formula & system & functional & remark & removal energy (at the easiest site found, with any ligands taken from the surface) [eV] \\
\hline
germanium (100)-(2×1) with a single hydrogen on each dimer atom, after 4.7 H per nm² are replaced by bromine & removal of one surface atom as GeBr4(g), 1.28 nm² supercell & rev-vdW-DF2//r2SCAN+rVV10 & not checked against measurements; an upper bound & 4.15 \\
silicon (100)-(2×1) with a single bromine on each dimer atom, after 3.4 Br per nm² are replaced by fluorine & removal of one surface atom as SiF(g), 1.18 nm² supercell & r2SCAN+rVV10 & not checked against measurements; an upper bound & 6.12 \\